Calculated properties

compound & symmetry & case & theory & remark & result \\
\hline
amorphous mixed oxide of indium, gallium and zinc in the atomic proportions 5:1:6 & - & O atom (bonded to 2 In and 2 Zn; 3.91 Å from the defect) at interstitial H (charge -1; as H on metal; nearest metals Zn at 1.6 Å, In at 2.0 Å, In at 3.3 Å, In at 3.3 Å and Zn at 3.4 Å) & LAK on r2SCAN geometries & such values missed their lab check; a learned potential made the glass; usually not the lowest form at this charge & quadrupole coupling C_Q of ¹⁷O 4.58 MHz \\
α-quartz silica & - & Ga substitutional on Si paired with a Zr substitutional on Si, charge 0, spin 1/2, about C1 symmetry, nucleus: Si with 4 O at 1.60 to 1.62 Å, 4.84 Å from the atom with the most spin & r2SCAN on HSE06 geometries & HSE06, which gave the structure, may spread the hole too far; the isotropic part lacks core polarization & isotropic ²⁹Si hyperfine coupling a 1.03 MHz; axial ²⁹Si hyperfine coupling b (A∥ = a + 2b) -0.13 MHz \\
amorphous mixed oxide of indium, gallium and zinc in the atomic proportions 1:1:2 & - & O atom (neighbours Ga at 1.79 Å (which has 4 O), Zn at 2.05 Å (4 O), In at 2.15 Å (5 O), Zn at 2.39 Å (4 O)), defect-free, quenched sample 7, 1 eV broadening, energy scale calibrated to ZnO's measured peak & r2SCAN with a full core hole & such values missed their lab check; a learned potential made the glass & onset of the O K-edge absorption (where the cross-section reaches 0.25 Mb) 531.48 eV; centroid of the O K-edge absorption (over 528 to 548 eV) 538.64 eV; peak energy of the O K-edge absorption (1st of 3 peaks) 532.8 eV; peak energy of the O K-edge absorption (2nd of 3 peaks) 534.8 eV; peak energy of the O K-edge absorption (3rd of 3 peaks) 538.5 eV \\
rhombohedral lanthanum aluminate & - & N substitutional on O, net spin 0 μB at charge +3 and 1 μB at charge +2, in a metastable form at charge +3 & DD-r2SCAN & one charge is never the lowest (negative U) & mass-weighted displacement ΔQ between the charge states (+3/+2) 7.24 amu^½ Å; largest displacement of an atom between the charge states (+3/+2) 1.16 Å \\
zinc-blende GaP & F-43m & Cl on P's site, neutral, Cl relaxed off the site & HSE06 (partly with r2SCAN force constants) + T-matrix and Boltzmann transport & the same calculation in r2SCAN missed its lab check; rough, as an atom is too loosely held to be harmonic & lattice thermal conductivity at 300 K (1e17 defects/cm³) 111 W/(m K); lattice thermal conductivity at 300 K (1e18 defects/cm³) 95.5 W/(m K); lattice thermal conductivity at 300 K (1e19 defects/cm³) 56.9 W/(m K); lattice thermal conductivity at 300 K (1e20 defects/cm³) 23.9 W/(m K) \\
boron nitride & - & N recoil, hexagonal BN structure, bonded to 3 B, 192-atom cell at 0 K, at r2SCAN+rVV10's lattice, kicked about 3° off [0001], 88° from pointing at a bonded neighbour, on a line that passes 0.2 Å from the B atom 3.2 Å ahead, one trajectory after a recoil of 32.6 eV & r2SCAN molecular dynamics & - & kinetic energy of the struck atom (at 2.65 fs) 31.02 eV; kinetic energy of the struck atom (at 3.72 fs) 29.42 eV; kinetic energy of the struck atom (at 5.36 fs) 26.22 eV; kinetic energy of the struck atom (at 7.66 fs) 21.21 eV; kinetic energy of the struck atom (at 11.57 fs) 12.11 eV; kinetic energy of the struck atom (at 17.4 fs) 2.04 eV \\
amorphous mixed oxide of indium, gallium and zinc in the atomic proportions 2:1:2 & - & nearest metal to an H on metal at interstitial H (charge -1) & LAK on r2SCAN geometries & such values missed their lab check; a learned potential made the glass; some sites include a lasting rearrangement of the glass; most sites probably have a lower form & size of the quadrupole coupling C_Q of ⁶⁷Zn (mean over 16 sites where that is Zn) 19.7 MHz; size of the quadrupole coupling C_Q of ⁶⁷Zn (lowest of 16 sites where that is Zn) 5.3 MHz; size of the quadrupole coupling C_Q of ⁶⁷Zn (highest of 16 sites where that is Zn) 38.1 MHz; scatter (1σ) of the size of the quadrupole coupling C_Q of ⁶⁷Zn (over 16 sites where that is Zn) 8.2 MHz; size of the quadrupole coupling C_Q of ⁶⁷Zn (mean over the 12 sites where it's bonded to 3 O and 1 H) 18.3 MHz; size of the quadrupole coupling C_Q of ⁶⁷Zn (mean over the 4 sites where it's bonded to 4 O and 1 H) 24.0 MHz \\
interstitial O in amorphous In-Zn oxide (In:Zn = 1:3) & - & at a site where it rests at charge 0 as a peroxide ion, with O bonded to Zn at 2.01 Å, Zn at 2.09 Å, In at 2.21 Å, and O bonded to Zn at 1.97 Å, In at 2.15 Å & r2SCAN & a learned potential made the glass; not checked against measurements, and a related check on crystals missed; the RPA puts such levels lower in energy; one site in one model & transition level below conduction band (0/-2) 0.36 eV \\
the gas-phase abstraction Mo(PhMe)2 + H → Mo(cyclo[C(CH2)CHCHCHCHCH])(PhMe) + H2 & - & - & r2SCAN-D4//ωB97X-D3(BJ) & the same calculation in ωB97M-V missed its lab check on transition metals' reaction enthalpies & reaction enthalpy at 298 K -79.6 kJ/mol \\
gaseous Ga(OAc)3 & - & name: tris(acetato)gallium & G0W0@ωB97X-D3(BJ)//ωB97X-D3(BJ) & not checked against measurements & binding energy of occupied level 2 (counted from the highest, with levels of like energy grouped) 11.5 eV; binding energy of occupied level 3 (counted from the highest, with levels of like energy grouped) 11.7 eV; binding energy of occupied level 4 (counted from the highest, with levels of like energy grouped) 12.0 eV; binding energy of occupied level 5 (counted from the highest, with levels of like energy grouped) 14.1 eV; binding energy of occupied level 6 (counted from the highest, with levels of like energy grouped) 14.1 eV; binding energy of occupied level 7 (counted from the highest, with levels of like energy grouped) 14.2 eV \\
clean m-ZrO$_{2}$(-111) & - & Si atom (in SiH3; bonded to 3 H, and to O of the surface) of reacted SiH3Cl (split into SiH3 (on O) and Cl (on Zr)), coverage 0.75 per nm² & r2SCAN ΔSCF on r2SCAN+rVV10 geometries & not checked against measurements; other products may be lower & core-level Si 2p3/2 binding-energy shift (relative to Si bonded to 3 H and Cl in gaseous SiH3Cl) -1.68 eV; initial-state part of the Si 2p3/2 shift (relative to Si bonded to 3 H and Cl in gaseous SiH3Cl) -0.32 eV; final-state (screening) part of the Si 2p3/2 shift (relative to Si bonded to 3 H and Cl in gaseous SiH3Cl) -1.36 eV \\
Br diffusion in bulk fcc Rh & - & - & RPBE & the same calculation in r2SCAN missed its lab check & activation energy including any defect formation 2.72 eV \\